Simulation summary

Compound, System, Method, Remark, Result
amorphous InGaZnO4 generated with a cooling rate of 3 K/ps, "In atom (neighbours O at 2.05, 2.11, 2.17, 2.18 and 2.25 Å; nearest metal Zn at 3.09 Å; 4.02 Å from the defect) at interstitial H (charge 0; as H on metal; nearest metals In at 2.0 Å, Ga at 2.1 Å, Ga at 2.7 Å, Ga at 2.7 Å and In at 2.8 Å)", LAK on r²SCAN geometries, a learned potential made the glass; the structure isn't a minimum in HSE06; this form is never the stable one in HSE06, integrated s spin density within the atom's PAW sphere -0.001 electrons; atomic p spin population (PAW sphere) 0.000 electrons; nd↑ − nd↓ in the atom's PAW sphere 0.000 electrons
a-SiO2 (4.1 OH/nm²), "N atom (in a molecule with no bond to the surface; bonded to 2 C and Si; accepting an H bond from O; one of 2 alike) of intact adsorbed SiMe2(NMe2)2, coverage 0.69 × 10¹⁴ cm⁻²", r²SCAN+rVV10, "one small patch, and a learned potential made the glass; the surface is metastable, as it has a lower form", N–C bond length 1.47 Å; N–Si bond length 1.76 Å; acceptor···H separation in the H bond accepted from O–H 1.72 Å; perpendicular height above the outermost heavy atom of the adsorbate-free substrate 1.8 Å